DFT results

δ-WN [P-6m2], (11-20) surface, 8.5 Å film
functional: PET-MAD-S 1.6 (machine-learned potential)
surface energy: 1.88 J m⁻²

rhombohedral Ni3Mg2P [R-3m], neutral P-on-Mg antisite, 24-atom cell
functional: DFT (PBE)
average DOS within approximately ±0.4 eV of the Fermi level: 0.508 states/eV per atom

rhombohedral MgGaInO4(11-20) surface [R3m], 8.4 Å film
functional: PBE0
ionization potential (IP): 7.32 eV

orthorhombic GeS, two-dimensional structure, 4 layers
functional: rev-vdW-DF2
mean nearest-neighbour distance: 2.449 Å
out-of-plane distance between the outermost atoms: 18.43 Å
avg. interlayer spacing: 5.270 Å

monoclinic Zr2Hf3C2N3 [Cm], neutral Hf vacancy (site 3 of 3), 30-atom cell, from the pure elements
functional: DFT (PBE)
formation energy: 4.40 eV

tetragonal Al2InSb3 [I-4m2], neutral H in an interstitial position, 30-atom cell, from the pure elements
functional: DFT-LDA
remark: doubtful: it includes the strain energy of another functional's geometry
formation energy: 1.13 eV

tetragonal SnHfSi2O8 [I-4m2], In replacing Si (site 1 of 2), 1 in 6
functional: DFT (PBEsol)
lattice parameter a: 6.556 Å
unit cell dimension c: 6.238 Å
average distance from the dopant site to its 4 nearest neighbors: 1.958 Å
relative change in volume per atom: 3.904 %

alpha-Ge, substitutional Si, 1 in 32
functional: GFN1-xTB (tight binding)
average DOS within approximately ±0.4 eV of the Fermi level: 0.059 states/eV per atom

rhombohedral CdPSe3 [R-3]
functional: PBE0@PBE
computed minimum direct band gap: 2.892 eV

B20 CoSi
functional: DFT (PBEsol)
volume per atom: 10.5 Å^3/atom

cubic GaB3P4 [P-43m]
functional: r2SCAN meta-GGA
E_f: -0.25 eV/atom

orthorhombic ordered Hf0.5Zr0.5O2 [Pmmn]
functional: HSE06@PBE
computed band gap E_g: 6.29 eV

zinc blende HgSe
functional: DFT (PBEsol)
remark: doubtful
polycrystalline longitudinal sound velocity: 2.913 km/s
v_t (polycrystal): 1.231 km/s
θ_D from elastic constants: 134.9 K
experiment: Debye temperature = 151 K (zincblende, from elastic constants, low-temperature limit)

ZrSe2, sheet
functional: DFT (PBEsol)
lattice parameter a: 3.738 Å
mean nearest-neighbour distance: 2.674 Å
out-of-plane distance between the outermost atoms: 3.158 Å
mean nearest-neighbour (NN) distance of zirconium for a coordination number of 6: 2.674 Å

Ga6Te2SSe3, two-dimensional structure
functional: HSEsol
remark: doubtful
electron affinity: 3.61 eV

tetragonal CuAl(1 0 1) surface [P4/mmm], 10.7 Å film
functional: PW91
average DOS within approximately ±0.2 eV of the Fermi level: 0.240 states/eV per atom

trigonal ordered Sn0.5Ge0.5Se2 [P-3m1], In replacing Sn, 1 in 4
functional: PBE+rVV10L
remark: doubtful
average DOS within approximately ±0.4 eV of the Fermi level: 0.372 states/eV per atom

θ-Al2O3(1 0 0) surface, 22.9 Å film
functional: MACE-MPA-0 (machine-learned potential)
surface energy: 0.63 J m⁻²
experiment: Al2O3 (phase not stated): mean surface energy = 0.905 J/m² (polycrystal)

MgTiGeO5 [Amm2], Au substituting for Mg (site 2 of 2), 1 in 6
functional: DFT (PBEsol)
lattice parameter a: 9.991 Å
cell length b: 3.650 Å
unit cell dimension c: 9.882 Å
average distance from the dopant site to its 6 nearest neighbors: 2.297 Å
relative change in volume per atom: 1.905 %

γ-Sn3N4
functional: HSEsol
computed maximum gap around the Fermi energy: 1.601 eV
computed highest occupied to lowest unoccupied eigenvalue gap: 1.601 eV
experiment: band gap = 1.55 eV (γ, spinel)

Mo3VS8 [Pmm2]
functional: GFN1-xTB (tight binding)
remark: doubtful: it relaxed to a cell whose proportions differ from the given one's by over 8%
bulk modulus: 48 GPa

tetragonal Ni4PtFe5 [P4/mmm]
functional: DFT (PBEsol)
elastic stiffness c13: 167.4 GPa
elastic stiffness c33: 321.4 GPa
elastic stiffness c44: 138.9 GPa
maximum site-projected spin moment: 2.639 Bohr magnetons
Poisson's ratio from the Hill-averaged bulk and shear moduli: 0.290
polycrystalline longitudinal sound velocity: 5.926 km/s

monoclinic PtHfSSe3 [Cm], two-dimensional structure, 1 layer
functional: DFT (PBEsol)
CBM effective mass: 0.40 mₑ

zinc blende InAs [F-43m]
functional: LAK
computed band gap E_g: 0.60 eV
experiment: band gap = 0.36 eV (zinc blende)